m-Hf0.5Zr0.5O2 (111) slab in vacuum (P21/c, 5 cation layers), Hf/Zr/Hf/Zr plane sequence, 4 O replaced per side per 49 Å² cell, with 2 F for every O removed
functional: r2SCAN+rVV10
remark: not checked against measurements
mean bond length of F bound to 1 cation (at the face with the higher vacuum level): 1.89 Å
mean Bader charge of F bound to 1 cation (at the face with the higher vacuum level): -0.66 e
⟨M–F⟩ bond length of 2-coordinated F at the higher-vacuum-level termination: 2.14 Å
avg. F Bader charge (bound to 2 cations, higher-E_vac face): -0.75 e
⟨M–F⟩ bond length of 3-coordinated F at the higher-vacuum-level termination: 2.25 Å
avg. F Bader charge (bound to 3 cations, higher-E_vac face): -0.77 e

vacuum-separated HfO2 (100) slab containing 6 cation planes and constructed from the non-centrosymmetric orthorhombic structure (space group Pca2_1), top and bottom surfaces each with 2 adsorbed HF per 25 Å² cell, polar direction c
functional: r2SCAN+rVV10
remark: not checked against measurements
average bond length d of surface F atoms with 1 cation neighbor: 1.98 Å
average Bader charge q(F) at surface sites with 1 nearest-neighbour cation: -0.74 e
mean surface M–(μ_2-F) bond distance: 2.12 Å
mean QTAIM charge of surface F with 2 nearest-neighbour cations: -0.77 e
mean surface M–(μ_3-O) bond distance: 2.12 Å
mean QTAIM charge of surface O with 3 nearest-neighbour cations: -1.33 e